Computed values

## ordered ZnGa1.5Al0.5O4 (R-3m)
DFT (PBEsol) results
volume per atom: 10.2 Å³ per atom